Calculated properties

[LDA] TaMoSe3Te [P3m1, No. 156], -1% uniaxial strain along [1-100]: density of states within about 0.2 eV of the Fermi level = 0.608 states/eV per atom
[SCAN] TaNbMo2 [P2/m]: density of states within about 0.2 eV of the Fermi level = 0.656 states/eV per atom, mean Fermi velocity = 6.097 10⁵ m/s
[PBE] ordered InGa0.5Al0.5Se3 [R3, No. 146], +2.25% uniaxial strain along [0001] (remark: doubtful): density of states within about 0.2 eV of the Fermi level = 0.015 states/eV per atom
[PBEsol] Mo3Ru6Co [P3m1], -2.25% biaxial strain in the (0001) plane, other dimensions held: density of states within about 0.2 eV of the Fermi level = 0.966 states/eV per atom, spin polarisation near the Fermi level = 1.45 %, largest spin moment on one atom = 1.181 μB, energy relative to the unstrained cell = 33.09 meV/atom, mean in-plane stress, positive in tension = -18.29 GPa